Calculated properties

Within MACE-MPA-0 (machine-learned potential), AgSbO$_{3}$ [R-3c, No. 167] is found to have a formation enthalpy of -1.04 eV/atom.
Within r2SCAN meta-GGA, In$_{2}$Ga$_{2}$PAs$_{3}$ [C2, No. 5] (remark: doubtful: it includes the strain energy of another functional's geometry) is found to have a formation enthalpy of -0.41 eV/atom.
L12 TaCo$_{3}$ was studied in MS2 (remark: doubtful: it includes the strain energy of another functional's geometry), where its formation enthalpy equals -0.28 eV/atom.
Within SevenNet-0 (machine-learned potential), PbSbAsO$_{6}$ [P312, No. 149] is found to have a formation enthalpy of -1.37 eV/atom.
TiSe [Pnma] was studied in DFT-LDA (remark: doubtful: it includes the strain energy of another functional's geometry), where its formation enthalpy equals -1.26 eV/atom. Experimentally, TiSe (phase not stated) has a formation enthalpy of -222 kJ/mol (298.15 K, provisional value, uncertainty 42 kJ/mol, phase homogeneity range uncertain, calorimetry).
Within PET-OMat-S (machine-learned potential), Cd$_{4}$Hg$_{2}$S$_{3}$Se$_{3}$ [P3m1, No. 156] is found to have a formation enthalpy of -0.46 eV/atom.
PdSeS [P2$_{1}$/c, No. 14] was studied in DFT (PBEsol), where its formation enthalpy equals -0.29 eV/atom.
Within DFT (PBE), Ga$_{2}$Al$_{4}$AsPSb$_{4}$ [P3m1, No. 156] is found to have a formation enthalpy of -0.23 eV/atom.
Within DFT (PBEsol), Al$_{2}$Ga$_{4}$P$_{3}$As$_{3}$ [P1, No. 1] is found to have a formation enthalpy of -0.40 eV/atom.
BiSbS3 [C2/m] was studied in optB86b-vdW (remark: doubtful: it includes the strain energy of another functional's geometry), where its formation enthalpy equals -0.38 eV/atom.
MgPt$_{3}$N$_{3}$F$_{3}$ [Pm, No. 6] was studied in r2SCAN meta-GGA (remark: doubtful: it includes the strain energy of another functional's geometry), where its formation enthalpy equals -0.58 eV/atom.
TaSnSe4 [P2/m] was studied in r2SCAN+rVV10 (remark: doubtful: it includes the strain energy of another functional's geometry), where its formation enthalpy equals -0.64 eV/atom.